Calculated properties

compound	symmetry	system	theory	remark	result
wurtzite GaN	P63mc	Re(Ga)	r2SCAN with HSE06 band edges	spin-orbit coupling matters here, and is left out; less sure for a partly filled d or f shell; an unsure finite-size correction; the host's gap may be too narrow	transition level above valence band (+3/+2) 0.54 eV; transition level below conduction band (+3/+2) 2.68 eV
α-Si3N4	-	H(N), on the 2a site with 3 Si neighbours at a mean 1.73 Å	DD-RSH-CAM	the carriers may be the host's own; a charge may not be stable	transition level above valence band (-2/-4) 6.46 eV; transition level below conduction band (-2/-4) 0.79 eV
ScAl7N8	Cm	Co(i), an ordered alloy	G₀W₀@r2SCAN + r2SCAN relaxation energies	a lower state may be missing; less sure for a partly filled d or f shell; the host's gap may be too narrow; not converged with the cell's size; not checked against measurements	transition level above valence band (0/-1) 4.65 eV
4H-SiC	P63mc	Ta(Si), on the 2a site with 4 C neighbours at a mean 1.88 Å	DD-RSH-CAM	spin-orbit coupling matters here, and is left out; less sure for a partly filled d or f shell; a lower state may be missing	transition level above valence band (+1/0) 2.62 eV; transition level below conduction band (+1/0) 0.71 eV; transition level above valence band (0/-1) 3.21 eV; transition level below conduction band (0/-1) 0.13 eV
wurtzite ZnO	-	F(i)	HSE	a lower state may be missing; the host's gap may be too narrow; this method missed its lab check	transition level above valence band (0/-1) 0.87 eV; transition level below conduction band (0/-1) 1.67 eV
θ-Al2O3	C2/m	V(Al)-H(i) complex, in its lowest form at each charge	DD-r2SCAN	not checked against measurements	transition level above valence band (-1/-2) 3.19 eV; pressure coefficient of the transition level's height above the valence band (-1/-2) 5 meV/GPa; pressure coefficient of the transition level's depth below the conduction band (-1/-2) 40 meV/GPa
K adatom on free-standing monolayer 2H-WS2	-	-	rev-vdW-DF2	a shallow level, mostly set by the cell's size; depends on the cell's size; such values missed their lab check	transition level above valence band (+1/0) 1.50 eV; transition level below conduction band (+1/0) 0.37 eV; transition level relative to the vacuum level (+1/0) -4.43 eV
wurtzite AlN	-	Pt(Al)	HSE	spin-orbit coupling matters here, and is left out; less sure for a partly filled d or f shell; the host's gap may be too narrow	transition level above valence band (-1/-2) 3.59 eV; transition level below conduction band (-1/-2) 2.01 eV; transition level above valence band (-2/-3) 4.30 eV; transition level below conduction band (-2/-3) 1.29 eV